DFT results

DFT-PBEsol predicts that diffusion of the pair of substitutional Mo and a vacancy on Ni sites along the Σ3 (111)[1-10] symmetric tilt grain boundary in CsCl-type NiAl (remark: not checked against measurements) has a segregation energy from the same defect in bulk NiAl (negative if bound) of -0.57 eV.